Computed values

| Formula | Space group | Case | Theory | Remark | Result | experimental value |
|---|---|---|---|---|---|---|
| ordered Cd0.5Hg0.5S | Pna21 | - | r2SCAN+SOC | - | hole conductivity effective mass (directional harmonic mean) 0.319 m₀ | - |
| Sr2CuO2ClBr | I4mm | - | GAM | - | density of states within about 0.2 eV of the Fermi energy 0.138 states/eV per atom | - |
| SrCu2O2 | I41/amd | (100) biaxial strain, ε = -1% | HLE16 | - | calculated energy gap 2.4 eV | unstrained SrCu2O2 (tetragonal, I41/amd): band gap = 3.3 eV (direct) |
| HfTi2PdNi3P4 | Pm | -1% biaxial strain in the (001) plane | HSE06 hybrid DFT | - | calculated energy gap 0.0 eV | - |
| Mg2Cu | Fm-3m | - | r2SCAN meta-GGA | - | density of states within about 0.2 eV of the Fermi energy 0.448 states/eV per atom; average band velocity magnitude at E_F 9.895 10⁵ m/s; energy relative to the P-3m1 phase -19.30 meV per atom | - |
| PbMnWO6 | P312 | - | vdW-DF-C09 | doubtful: it includes the strain energy of another functional's geometry | ΔH_f -2.0 eV atom⁻¹ | - |
| HgInSb | C2/m | - | DFT (PBEsol) | - | density of states within about 0.2 eV of the Fermi energy 0.361 states/eV per atom | - |
| TaRuNi4 | F-43m | - | SevenNet-0 (machine-learned potential) | - | longitudinal wave speed c_L in a polycrystal 5.213 km/s; transverse acoustic velocity v_T in polycrystalline form 2.412 km/s; Θ_D (elastic) 350.7 K | - |
| Co3CuNi2 | P3m1 | - | DFT (PBEsol) | - | ΔH_f 0.0 eV atom⁻¹ | - |
| ordered Hf1.5Ti0.5Ir3 | Amm2 | - | r2SCAN meta-GGA | - | volume 16 Å³/atom | - |
| C5H4N2O2 | P21/m | - | PET-OMat-S+D3(BJ) (machine-learned potential) | without LO-TO splitting | highest optical phonon frequency at Γ 3180 cm-1 | - |
| GeGaBiSe | P3m1 | keeping the GeGaSbSe lattice | HSE06+D3(BJ) | - | calculated energy gap 0.3 eV | - |